Computed values

Al2La13 (P-1); r2SCAN meta-GGA; formation energy per atom -0.10 eV per atom
Cu2OF2 (Fddd); r2SCAN meta-GGA; dE_g/dP -20.1 meV/GPa; computed derivative of the band gap with respect to ln V 0.45 eV; computed volume deformation potential of the minimum direct band gap 0.32 eV; fractional change in magnetic moment per fractional change in volume 0.14; bulk modulus (K) 22.1 GPa
Y2NICl2 (C2/m); r2SCAN+rVV10; electron occupation of the 4d subshell per yttrium atom 1.6; Y 4d-band center vs. VBM (occupied states) -2.51 eV; electron occupation of the 2p subshell per nitrogen atom 4.1; N 2p-band center vs. VBM (occupied states) -1.02 eV; electron occupation of the 5p subshell per iodine atom 5.3; I 5p-band center vs. VBM (occupied states) -1.76 eV
Al2Pt2Y (P4/nmm); r2SCAN meta-GGA; L* (CIELAB colour) 81; redness (a*) -2; CIELAB b* 14; C* 14
Ga4V2Hf (I4/mmm); r2SCAN meta-GGA; electron occupation of the 5d subshell per hafnium atom 3.1; centroid of the occupied Hf 5d PDOS (EF = 0) -2.43 eV; electron occupation of the 3d subshell per vanadium atom 4.0; centroid of the occupied V 3d PDOS (EF = 0) -1.90 eV; electron occupation of the 4s subshell per gallium atom 1.0; centroid of the occupied Ga 4s PDOS (EF = 0) -7.51 eV
KRb3I4 (P2/c); r2SCAN+rVV10; principal EFG component Vzz at the K site -0.092 ×10²¹ V/m²; EFG asymmetry parameter η at the K site 0.43; modulus of the potassium nuclear quadrupole coupling e²Qq/h 0.134 MHz; highest K NQR frequency 0.069 MHz
Ga5Zn3La2 (P-4m2); r2SCAN meta-GGA (remark: metallic, and in good metals electrons carry most of the heat); Pugh's ratio B/G 1.85; longitudinal elastic wave velocity (vl) 4.38 km s⁻¹; transverse sound velocity 2.45 km s⁻¹; mean acoustic wave velocity 2.73 km s⁻¹; Debye temperature 301 K; lower limit of lattice thermal conductivity 0.71 W/mK
IrMgSrO6 (P312); r2SCAN meta-GGA; mean Bader basin volume V_Bader of Sr 17.7 Å3; mean Bader basin volume V_Bader of Mg 4.5 Å3; mean Bader basin volume V_Bader of Ir 9.6 Å3; mean Bader basin volume V_Bader of O 15.4 Å3
Al2SrO4 (Ama2); r2SCAN meta-GGA; electron effective mass along c 0.45 mₑ; electron mass parallel to the a-axis 0.47 mₑ; electron effective mass along [010] 0.48 mₑ
TbCeK2Te4 (P2/m); r2SCAN+rVV10; net magnetic moment excluding Tb 4f moments 0.00 μB per formula unit
Se2S (P1); r2SCAN+rVV10; me* 0.43 mₑ
Sr2TeSe (R-3m); r2SCAN+rVV10; principal EFG component Vzz at the Sr site 0.131 ×10²¹ V/m²; EFG asymmetry parameter η at the Sr site 0.00; modulus of the strontium nuclear quadrupole coupling e²Qq/h 0.968 MHz; highest Sr NQR frequency 0.161 MHz; principal EFG component Vzz at the Te site 3.90 ×10²¹ V/m²; EFG asymmetry parameter η at the Te site 0.00